Simulation summary

aqueous-phase [WO(C4H4O6)(OH)(H2O)], distorted square pyramidal, doublet, ligand bound by 1 alcohol O and 1 carboxyl O, protonated at alcohol O and carboxyl O; ligand, in any protonation state: L-tartrate
functional: ωB97M-V/SMD//B3LYP-D4 with no outer waters
Wiberg bond order from W to the ligand's alcohol O: 0.76
Wiberg index of the tungsten–carboxyl oxygen bond: 0.53
W–oxo bond order (Wiberg): 1.79
WBO(W–OH): 0.79
WBI for the W–O_water bond: 0.39